molybdenum disulfide (space group #194), 2H phase, sheared along [1$\bar{1}$00] on (0001), remaining stresses zero by r²SCAN+rVV10 -> strain along the plane normal under 1.4% shear 0.0 %, strain along the plane normal under 2.4% shear 0.1 %, strain along the plane normal under 3% shear 0.2 %, strain along the plane normal under 3.5% shear 0.2 %, strain along the plane normal under 4.4% shear 0.4 %, strain along the plane normal under 5.2% shear 0.6 %